Calculated properties

LAK on r²SCAN geometries predicts that an O atom (bonded to 1 In and 2 Ga at 1.87 to 2.16 Å) (the higher in coupling of 2 such) in amorphous indium-gallium oxide (1:5 In:Ga) (sample 7, generated by quenching, no defect introduced) (remark: such values missed their lab check; a learned potential made the glass) has a nuclear quadrupole coupling constant C_Q of ¹⁷O of 4.57 MHz. r²SCAN+rVV10 gives GeCl4 adsorbed on bare monoclinic HfO2(-111) (coverage 0.76 per nm², reacted: split into GeCl3 (on Hf and O) and Cl (on Hf), 1 Ge-Cl bond opened) (remark: not checked against measurements; other products may be lower) a reactive adsorption energy relative to the gas-phase molecule (negative = exothermic) of -2.54 eV.